Simulation summary

[an optimally tuned hybrid (PBE-based)] Lu₂UO₆ (lutetium uranium oxide) (P2/c): short-range HFX fraction αSR (tuned) = 22.4 %, ⟨r²⟩ − ⟨r⟩² of the Wannier function used for tuning = 1.19 Å²
[an optimally tuned hybrid (PBE-based)] AgPtO₂ (silver platinum oxide) (P2/m): short-range HFX fraction αSR (tuned) = 22.4 %, ⟨r²⟩ − ⟨r⟩² of the Wannier function used for tuning = 1.65 Å²
[an optimally tuned hybrid (PBE-based)] AgInSeS (I212121): short-range HFX fraction αSR (tuned) = 30.5 %, ⟨r²⟩ − ⟨r⟩² of the Wannier function used for tuning = 2.55 Å²
[an optimally tuned hybrid (PBE-based)] ordered Mg₀.₈Zn₀.₂O (C2/m): short-range HFX fraction αSR (tuned) = 34.2 %, ⟨r²⟩ − ⟨r⟩² of the Wannier function used for tuning = 0.89 Å²